Relaxed structures from a DFT study of a free-standing 0.62 nm thick (010) film of TiSi2 (Fddd); with a the shortest axis and c the longest, 9 atomic layers, both faces Si-terminated and cut 0.72 Å above the next Ti layer, with 4.9 O atoms/nm² adsorbed in an ordered layer on the top face

They can include metastable forms, forms that only their symmetry keeps from distorting, and reference structures, such as a clean host or a free molecule. Many lattices were held, and may come from another functional.

A film (1 O, 6 Si and 3 Ti atoms), relaxed in PBEsol:
10
Lattice="4.7813 0 0 2.3906 4.2622 0 0 0 20.6" pbc="T T F"
Si 3.763 2.487 7.516
Ti 4.547 0.08 8.14
Si 5.832 2.153 8.835
Si 2.154 0.011 9.231
Ti 3.366 2.164 10.113
Si 4.564 0.022 10.853
Si 5.85 2.121 11.426
Ti 4.503 4.208 12.2
Si 3.817 1.751 12.815
O 3.864 3.223 13.624

A film (1 O, 6 Si and 3 Ti atoms), relaxed in PBEsol:
10
Lattice="4.7813 0 0 2.3906 4.2622 0 0 0 20.6" pbc="T T F"
Si 3.935 2.574 7.694
Ti 4.761 0.193 8.31
Si 6.049 2.266 8.985
Si 2.369 0.117 9.396
Ti 3.583 2.271 10.296
Si 4.781 0.13 11.018
Si 1.284 2.233 11.583
Ti 2.333 0.062 12.377
Si 4.085 1.848 13.002
O 4.101 3.33 13.8

A film (1 O, 6 Si and 3 Ti atoms), relaxed in PBEsol:
10
Lattice="4.7813 0 0 2.3906 4.2622 0 0 0 20.6" pbc="T T F"
Si 4.132 2.392 7.603
Ti 2.52 4.249 8.258
Si 1.428 2.055 8.905
Si 4.905 4.176 9.333
Ti 3.738 2.068 10.181
Si 2.504 4.17 11.008
Si 1.409 1.968 11.472
Ti 4.83 4.022 12.245
Si 3.693 1.753 12.826
O 4.135 3.089 13.705

A film (1 O, 6 Si and 3 Ti atoms), relaxed in PBEsol:
10
Lattice="4.7813 0 0 2.3906 4.2622 0 0 0 20.6" pbc="T T F"
Si 3.18 2.004 7.569
Ti 4.645 0.055 8.17
Si 5.732 2.245 8.789
Si 2.257 0.149 9.233
Ti 3.424 2.292 10.189
Si 4.62 0.132 10.822
Si 5.883 2.349 11.387
Ti 2.2 0.152 12.232
Si 4.627 1.15 13.084
O 1.109 0.235 13.731

A film (1 O, 6 Si and 3 Ti atoms), relaxed in PBEsol:
10
Lattice="4.7813 0 0 2.3906 4.2622 0 0 0 20.6" pbc="T T F"
Si 4.112 2.645 7.597
Ti 4.625 0.056 8.262
Si 5.911 2.125 9.072
Si 2.234 0.023 9.392
Ti 3.45 2.157 10.182
Si 4.646 0.015 11.005
Si 5.949 2.094 11.605
Ti 4.565 4.15 12.31
Si 3.693 1.767 12.874
O 3.871 3.189 13.735

A film (1 O, 6 Si and 3 Ti atoms), relaxed in r2SCAN:
10
Lattice="4.7813 0 0 2.3906 4.2622 0 0 0 20.6" pbc="T T F"
Si 4.238 2.713 7.538
Ti 4.611 0.01 8.24
Si 5.872 2.092 9.118
Si 2.218 0.021 9.366
Ti 3.426 2.155 10.159
Si 4.63 0.017 11.015
Si 5.925 2.103 11.618
Ti 4.557 4.166 12.33
Si 3.722 1.765 12.899
O 3.857 3.179 13.75

A film (1 O, 6 Si and 3 Ti atoms), relaxed in PBEsol:
10
Lattice="4.7813 0 0 2.3906 4.2622 0 0 0 20.6" pbc="T T F"
Si 3.676 2.211 7.766
Ti 0.048 0.049 8.404
Si 1.274 2.162 8.989
Si 2.435 0.016 9.416
Ti 3.616 2.122 10.36
Si 0.112 0.051 11.153
Si 5.982 2.251 11.559
Ti 2.543 0.184 12.378
Si 3.792 2.395 12.983
O 3.243 1.095 13.851

A film (1 O, 6 Si and 3 Ti atoms), relaxed in r2SCAN:
10
Lattice="4.7813 0 0 2.3906 4.2622 0 0 0 20.6" pbc="T T F"
Si 3.678 2.213 7.746
Ti 0.04 0.045 8.382
Si 1.268 2.159 9.001
Si 2.427 0.014 9.369
Ti 3.611 2.121 10.36
Si 0.104 0.04 11.165
Si 5.968 2.242 11.557
Ti 2.539 0.185 12.399
Si 3.828 2.399 13.015
O 3.258 1.121 13.865
